DFT results

non-crystalline InGaZnO₄, one Ne atom, at one cell's bottleneck, in a ring of 2 Ga, 1 In, 2 Zn and 5 O atoms, centred 0.91 Å from the nearest atom of the undisturbed glass, closest contact Ne to Zn 2.15 Å, at the transition state by r2SCAN+rVV10 (remark: a learned potential made the glass; bonds of the glass change; the top is approximate, as no saddle converged) => Bader charge on Ne -0.05 e, maximum atomic displacement of the glass 1.47 Å, strain energy of the glass network 1.46 eV